Computed values

180° domain wall on (010) in polar orthorhombic (Pca21) Hf0.500Zr0.500O2, opposite tetragonal pattern on the two sides, polar layers in registry, local Pbca structure, one random alloy configuration, 168-site supercell by PBEsol on r2SCAN+rVV10 geometries (remark: not checked against measurements) → domain wall energy density -21 mJ/m², mean barrier for the wall to move one step, held flat (with oxygen crossing the cation plane) 232 mJ/m²
breaking of the Si-O bond in a cluster model of SiO2, Si(OH)3-OSiH3, on reaction with HF2⁻ in the aqueous phase, no further explicit waters, etchant at 1 mol/L, associative path by DLPNO-CCSD(T)/CBS//B3LYP-D4 plus ωB97M-V/SMD solvation (remark: this method missed its lab check; the change with temperature is unreliable; with so few waters the separated reactants lie too high, so the etchant seems too reactive) → lg(k/s⁻¹) per bond from Eyring theory at 80 °C and c(etchant) = 1 mol/L 7.4
interstitial Mg in organosilicate glass (SiCOH) with a CH3/Si ratio of 2/3, net charge 0, mean of per-cell minimum-energy sites by HSE06 on r2SCAN geometries (remark: not checked against measurements; the glass is a bond-switching model) → solution energy relative to an isolated Mg atom -0.36 eV
gaseous TaCl(NMe2), name: chloro(dimethylamido)tantalum by binary-encounter-Bethe (BEB) theory on Hartree-Fock orbitals with an ωB97M-V threshold (remark: not checked against measurements; Hartree-Fock's electronic state may differ from DFT's; a ground state's spin is unsure; spin-contaminated) → total electron-impact ionization cross section at 50 eV 15.4 Å², total electron-impact ionization cross section at 70 eV 16.0 Å², total electron-impact ionization cross section at 100 eV 15.4 Å², total electron-impact ionization cross section at 200 eV 12.1 Å², total electron-impact ionization cross section at 500 eV 7.00 Å², total electron-impact ionization cross section at 1000 eV 4.23 Å²
SiH2(NMe2)2 adsorbed on Si(100)-(2×1), with one Cl on each dimer atom, adsorbed without dissociation, 0.85/nm² by HSE06-D3//r2SCAN+rVV10 (remark: not checked against measurements) → adsorption energy (negative if bound) -0.44 eV
the reaction Al(CH3)2F* → Al(CH3)F* + CH3* on Mo(321) by rev-vdW-DF2 (remark: this method missed its lab check) → forward barrier Ea,fwd, referenced to the adsorbed reactant 0.07 eV, transition-state energy relative to the gas-phase reactant -2.32 eV
Ni in place of Al at the NiAl(110) / TaN(0001) (WC-type, Ta-terminated) coincidence interface, ground-state site, one antisite per 1.51 nm² of interface, 13:20 surface-cell match, rotation angle 16.1°, TaN under 1.5% and -0.6% in-plane strain by r²SCAN (remark: an idealized interface, with no sites tried inside the TaN) → minimum Ni-Al distance from the antisite atom 2.38 Å, shortest Ni-Ni bond length at the antisite atom 2.45 Å, minimum Ni-Ta distance from the antisite atom 2.47 Å, Bader partial charge of the Ni antisite defect atom -0.67 e, Hirshfeld local moment of the Ni antisite 0.00 μB, Voronoi atomic volume of the antisite Ni atom 13.1 Å3
hexagonal pentatitanium trisilicide (Ti5Si3) (space group No. 193), substitutional Au on the Si site (Au_Si) by RPBE on r2SCAN geometries (remark: not checked against measurements) → E_sol(Au), μ_Au = E_bulk(Au), μ_Si = E_bulk(Si) 1.55 eV